Calculated properties

HSE gives a defect pair of a calcium-for-gallium substitution and a manganese-for-gallium substitution in gallium nitride (charge +1, spin 1, about Cs symmetry, nucleus: Ga with 4 N at 1.88 to 2.08 Å, 3.31 Å from the atom with the most spin, mean of 2 alike) (remark: the isotropic part lacks core polarization) an A_iso(⁶⁹Ga) of 23.5 MHz and a Ga-69 dipolar hyperfine constant A_dip (A∥ = A_iso + 2A_dip) of 1.35 MHz.
transition-state theory on r2SCAN+rVV10 gives the etch step (*Ge)SiCl3 + HF(g) + H2O(g) → *GeH + H2O(g) + SiCl3F(g) (HF breaking the last Si-Ge back bond, with H2O as the proton's relay) on (111)-oriented germanium in which every top surface atom carries one H atom (in-plane cell area of 1.25 nm²) (remark: this method missed its lab check on barriers) a log10 k (k in s⁻¹, reaction from the adsorbed state, 25 °C) of -15.4, a log10 k (k in s⁻¹, reaction from the adsorbed state, 250 °C) of -4.5 and a log10 k (k in s⁻¹, reaction from the adsorbed state, 600 °C) of 1.2.
PBE0-D3(BJ)/SMD//B3LYP-D4 gives the reaction of H3O⁺(aq) with the InAs model cluster In(OH)2(H2O)-AsH2 that hydrolyzes the In–As bond (no additional explicit waters, 1 M etchant, hydrolysis path) (remark: this method missed its lab check; the change with temperature is unreliable; the metal has fewer neighbors than in many solids, so may react far more easily than its film; the metal may hold too few waters; with so few waters the barrier may be far off; ωB97M-V's barriers on metals are below measured ones) a log10 of the per-bond transition state theory rate in s⁻¹ at 80 °C in 1 M etchant of -3.3 and a log10 of the per-bond transition state theory rate in s⁻¹ at 160 °C in 1 M etchant of -0.6.
HSE predicts that a barium-for-aluminum substitution in ordered Ga0.875Al0.125As in F-43m (ordered alloy) has a Ba–As nearest-neighbour bond length for charge +1 of 2.88 Å, an off-centre displacement of the Ba atom at charge +1 of 1.15 Å, a Ba–As nearest-neighbour bond length for charge 0 of 2.93 Å, an off-centre displacement of the Ba atom at charge 0 of 0.99 Å, a Ba–As nearest-neighbour bond length for charge -1 of 2.93 Å and an off-centre displacement of the Ba atom at charge -1 of 0.99 Å.
r2SCAN on r2SCAN+rVV10 geometries predicts that reacted O3 (split into HO2 (with H from the slab, on Ti) and O (on Ti)) on (111)-oriented TiN with one NH on every N site of the next growth layer (θ = 1.08 nm⁻²) (remark: an idealized termination; other products may be lower) has a WF after adsorption of 4.93 eV.
r²SCAN predicts that one I atom captured by the O monovacancy in iridium oxide in P42/mnm (remark: not checked against measurements; the small cell strains the interstitial, raising its energy) has a base-10 logarithm of the number of vacancies per host atom needed to bind half of the iodine atoms at 100 °C of -64.1, a base-10 logarithm of the number of vacancies per host atom needed to bind half of the iodine atoms at 400 °C of -35.6 and a base-10 logarithm of the number of vacancies per host atom needed to bind half of the iodine atoms at 800 °C of -22.4.
harmonic transition-state theory on optB88-vdW//rev-vdW-DF2 predicts that dissociation of adsorbed SiH2I2 into SiH2I* and I* on Si-terminated CoSi2(111) bearing 0.7 ⁱPr-DAD per nm² (1.49 nm² cell, iPr-dad: 1,4-diisopropyl-1,4-diazabutadiene) (remark: the same calculation in rev-vdW-DF2 missed its lab check on clean surfaces' barriers; DFT didn't follow the whole path) has a log10 of the rate constant of the forward reaction in s⁻¹ at 200 °C of 6.3, a log10 of the rate constant of the forward reaction in s⁻¹ at 300 °C of 7.3, a log10 of the rate constant of the forward reaction in s⁻¹ at 400 °C of 8.1, a log10 of the site-normalized backward rate constant in s⁻¹ at unit coverages, 300 °C of -3.9 and a log10 γ (reaction probability per gas-phase collision with the surface, no blocking by the layer, 300 °C) of -2.7.
optB88-vdW//rev-vdW-DF2 gives the reaction Sc(Me-amd)Cp2(g) + 3/2 SiCl4(g) → ScSi(s) + 1/2 SiCl2(g) + 7 C2H2(g) + N2(g) + 5 HCl(g) (Me-amd: N,N'-dimethylacetamidinate) (remark: this method missed its lab check, putting depositions too far uphill) an electronic energy change of the reaction, ΔE of 23.33 eV, a thermodynamic driving force as ΔG of reaction at 200 °C, each gas at 1 bar of 13.90 eV, a thermodynamic driving force as ΔG of reaction at 300 °C, each gas at 1 bar of 12.20 eV and a thermodynamic driving force as ΔG of reaction at 400 °C, each gas at 1 bar of 10.49 eV.
r²SCAN predicts that vanadium interstitial in amorphous Ru46W28N26 (optimized from starting points in the largest free-volume pockets, avg. over sites) (remark: this method missed its lab check; a learned potential made the glass; some hops end in hardly any well; the glass settled further at some sites; single hops understate the barrier to diffusion) has a min E_m (single hop) of 1.09 eV and a solution energy at the transition state of the lowest-barrier hop (bulk V reference) of 0.09 eV.
r²SCAN gives Mg on Al's site next to a vacancy of O in rhombohedral LaAlO3 in R-3c (charge +1) an O Bader charge averaged over 2 atoms located 3.3 Å from the center of the defect of -1.57 e, a net atomic charge from Bader analysis for one O atom 3.4 Å from the center of the defect of -1.57 e, a net atomic charge from Bader analysis for one La atom 3.8 Å from the center of the defect of 2.15 e, a net atomic charge from Bader analysis for one La atom 3.9 Å from the center of the defect of 2.15 e and a net atomic charge from Bader analysis for one O atom 4.8 Å from the center of the defect of -1.58 e.
HSE06 on r2SCAN geometries predicts that an In atom (with a share of the trapped electrons; neighbours O at 2.23, 2.23, 2.25 and 2.41 Å; nearest metal In at 2.98 Å; 1.84 Å from the defect) at an O vacancy holding one H (charge -1; as H on metal; the missing O was bonded to 3 In; nearest metals In at 1.7 Å, In at 1.8 Å, In at 2.2 Å, Zn at 3.1 Å and In at 3.2 Å) in amorphous InGaZnO4 (remark: such values missed their lab check, which had only other elements; a learned potential made the glass; it may ionize in a larger cell; metals trap two of the electrons, and in HSE06 such forms are almost never as stable as charge +1; the sign means little, as η is near 1) has a nuclear quadrupole interaction constant C_Q(¹¹⁵In) of -137 MHz and an asymmetry parameter η of the electric field gradient tensor of 0.87.
RPBE//r2SCAN+rVV10 gives the etch step (*Ge)(*GeH)(*Si)Si(OH) + HF(g) + H2O(g) → (*Ge)(*Si)SiF(OH) + *GeH2 + H2O(g) (HF breaking the Si-Ge dimer bond, with H2O as the proton's relay) on OH/H-terminated Si0.5Ge0.5(100) (OH on Si and H on Ge in each dimer, alternating sides of the row) (reacting Si initially bonded to O (1.66 Å), Si (2.36 Å), Ge (2.40 Å) and Ge (2.46 Å), breaking the 2.46 Å bond, cell area 1.22 nm²) (remark: not checked against measurements; one random arrangement of the alloy) a total binding energy of the two coadsorbed reactants relative to the free molecules and surface (negative if bound) of -0.74 eV and a ΔE_rxn with reactants and products at infinite separation of -0.92 eV.
r2SCAN+rVV10 gives Ti-site co-substituted BaTiO3 perovskite (1 In + 1 Nb, 8-f.u. cell) (lowest-energy configuration found, zero stress, space group Cm, pseudocubic axes with a ≤ b ≤ c) (remark: not checked against measurements) an a of 4.029 Å, a b-axis lattice constant of 4.029 Å, a lattice constant c of 4.083 Å, a V_cell/Z of 66.27 Å³, an average cation–anion–cation bond angle between linked octahedra of 173.0 degrees and a maximum lattice angle deviation from 90° of 0.2 degrees.
rev-vdW-DF2 gives the HCOO adsorbate on Rh(211) with an existing adlayer of 1.7 C5H4Me per nm² (A = 1.78 nm²) (remark: the layer has a lower arrangement that the search missed) a net Bader charge of the adsorbate of -0.59 e, an adsorption-induced work function change of -0.01 eV and a top harmonic vibrational frequency of the adsorbed species of 2916 cm^-1.
GGA-PBEsol gives B diffusion along the symmetric tilt grain boundary of hcp Ru with boundary plane (20-21) and tilt axis [1-210] (remark: the same calculation in r2SCAN missed its lab check) a Q along [1-210] (formation + migration) of 1.01 eV, a Q along [10-1-4] (formation + migration) of 3.49 eV, a change in diffusion activation energy from bulk to boundary (direction of lowest activation energy) of -0.79 eV and a lowest grain-boundary diffusion activation energy relative to bulk, including the segregation energy of -2.44 eV.
r²SCAN predicts that an interstitial manganese atom in ordered Sc0.125Al0.875N in Cm (ordered alloy) has a Bader charge on Mn for defect charge state q = +4 of 1.52 e, a Bader charge on Mn for defect charge state q = +3 of 1.19 e, a Bader charge on Mn for defect charge state q = +2 of 0.83 e, a Bader charge on Mn for defect charge state q = +1 of 0.47 e and a Bader charge on Mn for defect charge state q = -1 of -0.49 e.
HSE gives a defect pair of an aluminum-for-silicon substitution and the oxygen vacancy in disilicon dinitride oxide in Cmc21 (lowest-energy configuration for each charge state) (remark: not checked against measurements) a defect relaxation volume in charge state +1 at E_F = E_VBM of 8.8 Å³, a relaxation volume in charge state +1 with the Fermi level at the conduction band minimum of 18.0 Å³, a formation energy shift per percent of tensile biaxial (001) strain, q = +1, at E_F = E_V of -86 meV/% and a slope of defect formation energy vs. tensile strain, uniaxial stress along [100], charge +1, Fermi level at the valence band edge of 53 meV/%.
When Mo3Al (Pm-3n) is measured, a = 4.95 Å (A15). GGA-PBEsol predicts that Mo3Al in Pm-3n (Cr3Si-type structure) has an a of 4.921 Å.
r2SCAN+rVV10 predicts that the reaction Si-O + HCl → Si-Cl + H-O of one molecule with one Si-O bond in amorphous SiO2 of ordinary density, built by bond switching (at one 1.62 Å bond picked as typical, with the attacked Si bonded to 4 O, and the leaving O to 2 Si at an angle of 127° to the bond) (remark: the glass is a bond-switching model) has a ZPVE contribution to the reactant-complex energy (w.r.t. the infinitely separated molecule and glass) of 0.06 eV and a ZPE correction to the reaction energy (from the gas-phase molecule and pristine glass) of 0.13 eV.
r2SCAN+rVV10 + SOC predicts that Pb_Mo in free-standing monolayer 2H-MoS2 (remark: the same atoms are lower as another defect; such values missed their lab check) has a charge-state transition level (1+/0) referenced to the VBM of 0.15 eV, a charge-state transition level (1+/0) under the CBM of 1.58 eV, a vacuum-aligned ε(+1/0) of -5.97 eV, a charge-state transition level (0/1-) referenced to the VBM of 0.99 eV, a charge-state transition level (0/1-) under the CBM of 0.74 eV and a vacuum-aligned ε(0/-1) of -5.14 eV.
r²SCAN predicts that S migration by the interstitial mechanism in WC in P-6m2 (at rest S takes a site of C and pushes that atom out) (remark: not checked against measurements; the small cell strains the saddle, raising its energy; a lower path may have been missed) has a migration energy E_m within the (001) plane excluding ZPE of 4.26 eV and a (001) in-plane migration barrier with zero-point correction of 4.24 eV.
DFT-LDA predicts that vacancy-compensated La-doped Hf0.5Zr0.5O2 in the antipolar Pbca structure, 12.5% La on cation sites, 3.12% V_O on O sites (epitaxially strained to the (001) plane of the polar phase at +2% biaxial strain, in its own lowest-energy orientation, single Hf14Zr14La4O62 SQS) (remark: not checked against measurements) has a computed energy band gap (counting any defect levels) of 3.67 eV.
r²SCAN gives Ga-site Ti near the a-HfO2/a-InGa3Zn2O8 interface (layer: amorphous InGa3Zn2O8, distance from interface 2: 0.5 Å, bonded atoms: 4 O) (remark: one site in one model; shallow levels aren't counted; includes a wider rearrangement of the stack) a most stable charge state over the full E_F range of the a-InGa3Zn2O8 bandgap of 1 e.
ωB97M-V//ωB97X-D3(BJ) predicts that the gas-phase dissociation Ti(NMe2)3(OSiH3)⁺ → Ti(NMe2)2(OSiH3)⁺ + NMe2 (remark: not checked against measurements) has an energy change on dissociation at 0 K of 2.35 eV.
r2SCAN ΔSCF on r2SCAN+rVV10 geometries gives an N atom (in C8H24N4Ta; bonded to 2 C and Ta; one of 3 alike) of reacted Ta(NMe2)5 (split into C8H24N4Ta (on Mo and O) and C2H6N (on Mo)) on Mo(110)-(2×1) with 0.5 ML of O in threefold hollow sites (θ = 0.89 nm⁻²) (remark: not checked against measurements; other products may be lower; the hole is probably overscreened in this small cell) a core-level N 1s binding-energy shift (relative to N bonded to 2 C and Ta in gaseous Ta(NMe2)5, a mean over 5 such atoms, after adding the adsorbate-free surface's work function) of 0.64 eV and a final-state (screening) part of the N 1s shift (relative to N bonded to 2 C and Ta in gaseous Ta(NMe2)5, a mean over 5 such atoms, after adding the adsorbate-free surface's work function) of -1.77 eV.
HSE06 on r2SCAN geometries predicts that Ni on In's site at the P core of the perfect 60° dislocation in InP in F-43m (Burgers vector 1/2⟨110⟩, line along ⟨110⟩, glide plane (111), core structure: glide set, with a 5/7 ring and a single period, one defect per 16.7 Å of line) (remark: the same calculation in r2SCAN missed its lab check in Si) has a binding energy to the dislocation in charge state 0 (positive = attractive) of 0.87 eV.
PBEsol on rescaled r2SCAN geometries predicts that a free-standing (0001) nanofilm (thickness 1.04 nm) of Pt2Al3 in P-3m1 ([1-100] transport at 300 K, 10 atomic layers, two Al-terminated surfaces with an as-cut outer Al–Pt interlayer distance of 0.97 Å) (remark: not checked against measurements) has a width-normalized ballistic conductance of 6.03 G₀/nm, a ballistic conductance normalised to cross-sectional area of 0.451 ×10¹⁵ S/m², a ballistic G/A as a fraction of the bulk value of 0.927 and a conductivity relative to bulk at the same constant relaxation time of 0.931.
LC-ωPBE-D3(BJ)/SMD//B3LYP-D4 predicts that HF2⁻ attack on Si(SiH3)(SnH3)(OH)–H (molecular model of SiGeSn) in water with rupture of the Si–H bond (associative attack at 1 molar etchant, with 3 more water molecules included explicitly) (remark: this method missed its lab check) has an overall free-energy barrier ΔG‡ (25 °C, largest climb from the reactants or any earlier minimum) of 66.4 kJ/mol and a log10 of the per-bond transition state theory rate in s⁻¹ at 25 °C in 1 M etchant of 1.2.
r2SCAN ΔSCF on r2SCAN+rVV10 geometries predicts that a surface Al atom (bonded to 3 N, and to O of the adsorbate; level with the adsorbate-free surface's top heavy atom; one of 5 alike) beside reacted W(CO)6 (split into C6O5W (on Al and N) and O (on Al)) on bare AlN(10-10) (coverage 1.08 per nm²) (remark: its lab check passed, but had no case like this; other products may be lower) has an Al 2p3/2 core-level shift with respect to the substrate line of 0.62 eV, an initial-state Al 2p3/2 chemical shift referenced to the substrate signal of 0.50 eV and an Al 2p3/2 XPS shift due to final-state effects, measured from the substrate's own peak of 0.12 eV.
LAK on r2SCAN geometries gives a Ga atom (neighbours O at 1.82, 1.82, 1.85 and 1.88 Å; nearest metal Zn at 2.88 Å; 4.63 Å from the defect) at an O vacancy holding one H (charge 0; as H on metal; the missing O was bonded to 1 Ga and 2 Zn; nearest metals Ga at 1.7 Å, Zn at 2.0 Å, Zn at 2.1 Å, Ga at 2.9 Å and Zn at 3.3 Å) in a-Ga-Zn-O (cation ratio Ga:Zn = 1:1) (remark: a learned potential made the glass; it may ionize in a larger cell; this form is never the stable one in HSE06) a s-projected atomic spin population (PAW sphere) of 0.005 electrons, a p-projected spin density integrated over the atomic PAW sphere of 0.005 electrons and an on-site d spin population (PAW sphere) of 0.001 electrons.
LAK ΔSCF on r2SCAN geometries predicts that an O atom (neighbours In at 2.10 Å (which has 6 O), In at 2.15 Å (5 O), In at 2.29 Å (5 O), In at 2.42 Å (6 O)) in a-In-Zn-O (cation ratio In:Zn = 5:1) (sample 5, generated by quenching, no defect introduced) (remark: not checked against measurements; a learned potential made the glass) has an O 1s core-level shift (CLS) from the mean O binding energy in the pristine film of 0.22 eV.
GGA-PBEsol gives amorphous Ru60Ta15C25 (melt-quenched) (remark: some light atoms bonded to each other; a learned potential made the glass) a N(E_F) of 0.71 states/(eV atom).